Calculated properties

## RuRhPt2Al4 [No. 99]
r²SCAN results
lattice constant a: 3.074 Å
lattice constant c: 11.66 Å

## Ta2NbW6Al3 [No. 71]
LDA results
density of states within about 0.4 eV of the Fermi level: 0.899 states/eV per atom

## Ti4NbCN4 [I4/mmm], neutral Ti vacancy (next to 6 N), 50-atom cell, from the pure elements
r²SCAN+SOC results
remark: doubtful: it includes the strain energy of another functional's geometry
defect formation energy: 3.01 eV

## CaSnF6 [No. 225]
HSE06 results
volume: 18.9 Å³/atom

## Cd5S3Te2 [No. 8], neutral Cd_Te defect (site 1 of 2), periodic cell with 30 atoms
HSE06 results
theoretical widest gap near the Fermi level: 0.993 eV
theoretical gap between filled and empty levels: 0.993 eV
observed: CdS0.6Te0.4 (alloy): optical gap 1.54 eV (film, direct allowed transition, Tauc plot)

## Zr2TaSiC4 [P3m1]
r²SCAN+SOC results
density of states within about 0.4 eV of the Fermi level: 0.304 states/eV per atom

## CuAgZnSnS4 [No. 82]
HSE06 results
energy of mixing from Cu2ZnSnS4 and Ag2ZnSnS4 in the I-42m structure: 6.777 meV/atom

## W2Mo2P5As3 [No. 8], neutral V_P defect (next to 2 Mo, 1 P and 2 W), periodic cell with 36 atoms
HSE06 results
density of states within about 0.4 eV of the Fermi level: 0.243 states/eV per atom